crystal; case; functional; remark; log₁₀ of the net reaction rate per surface site (s⁻¹) at 150 °C, side reactions ignored; log₁₀ of the net reaction rate per surface site (s⁻¹) at 250 °C, side reactions ignored; log₁₀ of the net reaction rate per surface site (s⁻¹) at 350 °C, side reactions ignored
amorphous SiO2 with 4.1 OH per nm²; "reaction [C4H12NSi]* + Mo(C6H6)2 → [C4H12NSi]Mo(C6H6)* + C6H6 at a full inhibitor layer of bis(dimethylamino)dimethylsilane (bound by SiMe2(NMe2)2 + H* → SiC4H12N* + C2H7N; 2.1 per nm²), 1.45 nm² cell, gas at 10 Pa"; transition-state theory on optB88-vdW//r²SCAN+rVV10; "not checked against measurements; a structure isn't fully relaxed; from a constrained structure, not a true saddle; one patch of a glass that a learned potential made; the slab has a lower form; with estimated vibrations"; -18.3; -14.2; -11.4